DFT results

amorphous In-Ga-Zn-O (In:Ga:Zn = 1:4:1), O atom (bonded to 2 In and 1 Ga; 3.44 Å from the defect) at interstitial H (charge +1; as a hydroxyl; nearest metals Ga at 2.3 Å, In at 2.5 Å, In at 2.5 Å, Ga at 2.6 Å and Ga at 2.8 Å); r2SCAN meta-GGA (remark: not checked against measurements; a learned potential made the glass; without the cell's charged background, about 0.2 eV higher per unit of positive charge; with the core hole its sign may differ); ΔEB(O 1s, initial state) with respect to the pristine-film O average -0.05 eV; initial-state ΔBE(O 1s) vs. the same atom without the defect 0.04 eV
InGaZnO4 in a low-density amorphous state at 5.53 g/cm³, interstitial H (charge +1); r2SCAN meta-GGA (remark: not checked against measurements; a learned potential made the glass; without the cell's charged background, about 0.2 eV higher per unit of positive charge; with the core hole its sign may differ; some sites aren't minima in HSE06; some sites include a lasting rearrangement of the glass); defect-induced change in the average initial-state 1s binding energy of the same non-hydroxyl oxygen atoms within 4 Å of the defect (mean across 37 sites) 0.10 eV; defect-induced change in the average initial-state 1s binding energy of the same non-hydroxyl oxygen atoms within 4 Å of the defect (minimum across 37 sites) -0.15 eV; ΔBE(O 1s) (initial state, with defect minus without for the same atoms, mean over non-OH O at r ≤ 4 Å from the defect, max over 37 sites) 0.35 eV